DFT results

NaGaSe₂S (#8); r2SCAN meta-GGA; formation energy -0.59 eV/atom
Cd₄Zn₃S₅Te₂ (#160), at 3 GPa; r2SCAN+D3(BJ); volume per atom 23.7 Å^3/atom